[r2SCAN-D4/SMD//B3LYP-D4] F⁻-induced cleavage of the Si-C bond of SiF3-C2H5 in water (cluster model of an as-deposited or plasma-treated low-k film), 3 further explicit waters, etchant at 1 mol/L, associative path (remark: this method missed its lab check): Gibbs energy barrier at 25 °C (largest rise from the reactants or any minimum reached first, even off the path) = 110.8 kJ/mol, log10 of the Eyring rate per bond in s⁻¹ (25 °C, 1 mol/L of etchant) = -6.6
[PBE0-D3(BJ)/SMD//B3LYP-D4] H3O⁺-mediated Ge–Si bond hydrolysis in Ge(OH)3–SiH3 (SiGe cluster model) in aqueous solution, 3 further explicit waters, etchant at 1 mol/L, dissociative path (remark: this method missed its lab check; probably too high, as the hydronium must stay beside the bond; ωB97M-V's barriers for Ge and SiGe are far above those from measured etch rates): Gibbs energy barrier at 25 °C (largest rise from the reactants or any minimum reached first) = 220.7 kJ/mol, log10 of the Eyring rate per bond in s⁻¹ (25 °C, 1 mol/L of etchant) = -25.9
[PBE0-D3(BJ)/SMD//B3LYP-D4] the aqueous oxidation of the Ge-Si bond of Ge(OH)3-SiH3 (a cluster model of SiGe) by H2SO5, 3 further explicit waters, etchant at 1 mol/L, its parts already together, multistep oxidation (remark: this method missed its lab check; ωB97M-V's barriers for Ge and SiGe are far above those from measured etch rates): Gibbs energy barrier at 25 °C (largest rise from the reactants or any minimum reached first) = 66.1 kJ/mol, log10 of the Eyring rate per bond in s⁻¹ (25 °C, 1 mol/L of preassociated etchant) = 1.2
[PBE0-D3(BJ)/SMD//B3LYP-D4] reaction of H2O2 with Si(OSiH3)(OH)2–OSiH3 (model compound for SiO2) in water that cleaves the Si–O linkage but not the reagent's O–O bond, 3 further explicit waters, etchant at 1 mol/L, an alternative to the lowest path found, associative path (remark: this method missed its lab check): Gibbs energy barrier at 25 °C (largest rise from the reactants or any minimum reached first) = 86.3 kJ/mol
[ωB97M-V/SMD//B3LYP-D4] Si-O bond-breaking step in wet etching of low-k SiCOH (modeled by the Si(CH3)F2-OSiH3 cluster) by H3PO4 in water, 3 further explicit waters, etchant at 1 mol/L, an alternative to the lowest path found, associative path (remark: this method missed its lab check): Gibbs energy barrier at 25 °C (largest rise from the reactants or any minimum reached first) = 74.0 kJ/mol
[PBE0-D3(BJ)/SMD//B3LYP-D4] the aqueous cleavage of the In-P bond of In(OH)2(H2O)-PH2 (a cluster model of InP) by OH⁻, 2 further explicit waters, etchant at 1 mol/L, hydrolysis (remark: this method missed its lab check; the metal has fewer neighbors than in many solids, so may react far more easily than its film; the metal may hold too few waters; ωB97M-V's barriers on metals are below measured ones): Gibbs energy barrier at 25 °C (largest rise from the reactants or any minimum reached first) = 113.4 kJ/mol, log10 of the Eyring rate per bond in s⁻¹ (25 °C, 1 mol/L of etchant) = -7.1
[PBE0-D3(BJ)/SMD//B3LYP-D4] acid hydrolysis of the Si–O bond in Si(OH)3-OTi(OH)3 (titanium silicate cluster model) with H3O⁺ in aqueous solution, 3 further explicit waters, etchant at 1 mol/L, associative path (remark: this method missed its lab check; the metal has fewer neighbors than in many solids, so may react far more easily than its film; the metal may hold too few waters; forms with a further bridge, which can be much lower, were left out): Gibbs energy barrier at 25 °C (largest rise from the reactants or any minimum reached first) = 59.7 kJ/mol, log10 of the Eyring rate per bond in s⁻¹ (25 °C, 1 mol/L of etchant) = 2.3
[ωB97M-V/C-PCM//B3LYP-D4] the aqueous cleavage of the Hf-O bond of HfF3-OHf(OH)3 (a cluster model of HfO2) by HF2⁻, 3 further explicit waters, etchant at 1 mol/L, an alternative to the lowest path found, a path on which the metal first binds the new group (remark: this method missed its lab check; the metal has fewer neighbors than in many solids, so may react far more easily than its film; the metal may hold too few waters; ωB97M-V's barriers on metals are below measured ones; forms with a further bridge, which can be much lower, were left out): Gibbs energy barrier at 25 °C (largest rise from the reactants or any minimum reached first) = 57.1 kJ/mol
[ωB97M-V/SMD//B3LYP-D4] the aqueous oxidation of the Si-Si bond of SiF3-SiH2CH3 (a cluster model of carbon-doped silicon) by HO2⁻, 3 further explicit waters, etchant at 1 mol/L, multistep oxidation (remark: this method missed its lab check; another path, with a much lower barrier, may be taken instead): Gibbs energy barrier at 25 °C (largest rise from the reactants or any minimum reached first) = 37.2 kJ/mol, log10 of the Eyring rate per bond in s⁻¹ (25 °C, 1 mol/L of etchant) = 6.3
[ωB97M-V/SMD//B3LYP-D4] HCl-induced rupture of the Zn–O bond of Zn(OH)(H2O)2–OZn(OH)(H2O)2 in aqueous medium (cluster representing an oxide of In, Ga, Zn or Sn, like IGZO or ITO), 3 further explicit waters, etchant at 1 mol/L, its parts already together, a path on which the metal first binds the new group (remark: this method missed its lab check; the metal has fewer neighbors than in many solids, so may react far more easily than its film; the metal may hold too few waters; ωB97M-V's barriers on metals are below measured ones; forms with a further bridge, which can be much lower, were left out): Gibbs energy barrier at 25 °C (largest rise from the reactants or any minimum reached first) = 42.2 kJ/mol, log10 of the Eyring rate per bond in s⁻¹ (25 °C, 1 mol/L of preassociated etchant) = 5.4
[ωB97M-V/SMD//B3LYP-D4] the aqueous cleavage of the Si-Si bond of SiF3-SiH2F (a cluster model of silicon) by water, 3 further explicit waters, in pure water, associative path (remark: this method missed its lab check): Gibbs energy barrier at 25 °C (largest rise from the reactants or any minimum reached first) = 79.7 kJ/mol, log10 of the Eyring rate per bond in s⁻¹ (25 °C, in pure water) = -1.2
[ωB97M-V/SMD//B3LYP-D4] Si–O bond breaking by HF2⁻ in aqueous solution for Si(CH2SiH3)(OH)2–OSiH3, a cluster model of a low-k dielectric film or silane monolayer, 3 further explicit waters, etchant at 1 mol/L, associative path (remark: this method missed its lab check): Gibbs energy barrier at 25 °C (largest rise from the reactants or any minimum reached first) = 54.2 kJ/mol, log10 of the Eyring rate per bond in s⁻¹ (25 °C, 1 mol/L of etchant) = 3.3, log10 of the second-order Eyring rate constant per bond in L mol⁻¹ s⁻¹ (25 °C, dilute limit) = 3.3
[ωB97M-V/C-PCM//B3LYP-D4] aqueous cleavage of the Si-Si bond of SiH(OH)-SiH2 in the ring SiH(OH)(SiH2)5 (a cluster model of amorphous silicon) by F⁻, 3 further explicit waters, etchant at 1 mol/L, associative path (remark: this method missed its lab check; rough, as its top isn't a saddle): Gibbs energy barrier at 25 °C (largest rise from the reactants or any minimum reached first) = 37.9 kJ/mol, log10 of the Eyring rate per bond in s⁻¹ (25 °C, 1 mol/L of etchant) = 6.1
[LC-ωPBE-D3(BJ)/SMD//B3LYP-D4] the aqueous cleavage of the Sc-O bond of Sc(OH)2(H2O)-OSc(OH)2(H2O) (a cluster model of Sc2O3) by F⁻, 3 further explicit waters, etchant at 1 mol/L, a path on which the metal first binds the new group (remark: this method missed its lab check; the metal has fewer neighbors than in many solids, so may react far more easily than its film; the metal may hold too few waters; ωB97M-V's barriers on metals are below measured ones; forms with a further bridge, which can be much lower, were left out): Gibbs energy barrier at 25 °C (largest rise from the reactants or any minimum reached first) = 30.0 kJ/mol, log10 of the Eyring rate per bond in s⁻¹ (25 °C, 1 mol/L of etchant) = 7.5
[ωB97M-V/C-PCM//B3LYP-D4] aqueous etching reaction in which HF acts with HCl to split the Si–N bond of Si(NHSiH3)F2-NHSiH3 (a model cluster for Si3N4), 3 further explicit waters, etchant at 1 mol/L, its parts already together, an alternative to the lowest path found, associative path (remark: this method missed its lab check; ωB97M-V's Si-N barriers are far below those from measured etch rates): Gibbs energy barrier at 25 °C (largest rise from the reactants or any minimum reached first) = 60.2 kJ/mol
[r2SCAN-D4/SMD//B3LYP-D4] cleavage of the Si–Si bond in the Si cluster model SiF3-SiH3 by aqueous NH2O⁻, 3 further explicit waters, etchant at 1 mol/L, associative path (remark: this method missed its lab check): Gibbs energy barrier at 25 °C (largest rise from the reactants or any minimum reached first) = 40.3 kJ/mol, log10 of the Eyring rate per bond in s⁻¹ (25 °C, 1 mol/L of etchant) = 5.7
[LC-ωPBE-D3(BJ)/SMD//B3LYP-D4] water attack on cluster-modeled SiGe (Si(OH)2F-GeH3) with Si-Ge bond rupture in aqueous solution, 3 further explicit waters, in pure water, associative path (remark: this method missed its lab check; ωB97M-V's barriers for Ge and SiGe are far above those from measured etch rates): Gibbs energy barrier at 25 °C (largest rise from the reactants or any minimum reached first) = 86.5 kJ/mol, log10 of the Eyring rate per bond in s⁻¹ (25 °C, in pure water) = -2.4
[r2SCAN-D4/SMD//B3LYP-D4] Si–O bond breaking by OH⁻ in aqueous solution for Si(CH2OH)(OH)2–OSiH3, a cluster model of a low-k dielectric film or silane monolayer, 3 further explicit waters, etchant at 1 mol/L, associative path (remark: this method missed its lab check): Gibbs energy barrier at 25 °C (largest rise from the reactants or any minimum reached first) = 49.5 kJ/mol, log10 of the Eyring rate per bond in s⁻¹ (25 °C, 1 mol/L of etchant) = 4.1
[ωB97M-V/SMD//B3LYP-D4] Si(OH)3-NHSiH3 + HF reaction in water (Si–N bond breaking, silicon nitride cluster model), 1 further explicit water, etchant at 1 mol/L, associative path (remark: this method missed its lab check; ωB97M-V's Si-N barriers are far below those from measured etch rates): Gibbs energy barrier at 25 °C (largest rise from the reactants or any minimum reached first) = 61.7 kJ/mol, log10 of the Eyring rate per bond in s⁻¹ (25 °C, 1 mol/L of etchant) = 2.0, log10 of the second-order Eyring rate constant per bond in L mol⁻¹ s⁻¹ (25 °C, dilute limit) = 2.0
[LC-ωPBE-D3(BJ)/SMD//B3LYP-D4] the aqueous cleavage of the Si-O bond of SiF3-OSi(OH)3 (a cluster model of SiO2) by HF2⁻, 1 further explicit water, etchant at 1 mol/L, associative path (remark: this method missed its lab check; with so few waters the barrier may be far off): Gibbs energy barrier at 25 °C (largest rise from the reactants or any minimum reached first) = 36.1 kJ/mol, log10 of the Eyring rate per bond in s⁻¹ (25 °C, 1 mol/L of etchant) = 6.5
[LC-ωPBE-D3(BJ)/SMD//B3LYP-D4] scission of the In-O linkage in In(OH)2(H2O)-OZn(OH)(H2O)2, a cluster model for an oxide containing In, Ga, Zn or Sn such as IGZO or ITO, by HF in water, 3 further explicit waters, etchant at 1 mol/L, an alternative to the lowest path found, a path on which the metal first binds the new group (remark: this method missed its lab check; the metal has fewer neighbors than in many solids, so may react far more easily than its film; the metal may hold too few waters; ωB97M-V's barriers on metals are below measured ones; forms with a further bridge, which can be much lower, were left out): Gibbs energy barrier at 25 °C (largest rise from the reactants or any minimum reached first) = 36.7 kJ/mol
[LC-ωPBE-D3(BJ)/SMD//B3LYP-D4] aqueous cleavage of the Si-Si bond of Si(OH)-Si at a corner of a ten-atom cage cut from silicon and capped with H, as on a (111) face (a cluster model of silicon) by water (helped by H3PO4), 3 further explicit waters, etchant at 1 mol/L, associative path (remark: this method missed its lab check): Gibbs energy barrier at 25 °C (largest rise from the reactants or any minimum reached first) = 119.2 kJ/mol, log10 of the Eyring rate per bond in s⁻¹ (25 °C, 1 mol/L of etchant) = -8.1
[ωB97M-V/SMD//B3LYP-D4] aqueous-phase reaction Si(OH)3-Si(SiH3)2GeH3 + HF2⁻ (Si–Si cleavage, SiGe cluster model), 3 further explicit waters, etchant at 1 mol/L, associative path (remark: this method missed its lab check): Gibbs energy barrier at 25 °C (largest rise from the reactants or any minimum reached first) = 34.2 kJ/mol, log10 of the Eyring rate per bond in s⁻¹ (25 °C, 1 mol/L of etchant) = 6.8, log10 of the second-order Eyring rate constant per bond in L mol⁻¹ s⁻¹ (25 °C, dilute limit) = 6.8
[ωB97M-V/C-PCM//B3LYP-D4] water attack on cluster-modeled SiCN (Si(OH)3-N(CH3)SiH3) with Si-N bond rupture in aqueous solution, 3 further explicit waters, in pure water, associative path (remark: this method missed its lab check; ωB97M-V's Si-N barriers are far below those from measured etch rates): Gibbs energy barrier at 25 °C (largest rise from the reactants or any minimum reached first) = 90.4 kJ/mol, log10 of the Eyring rate per bond in s⁻¹ (25 °C, in pure water) = -3.0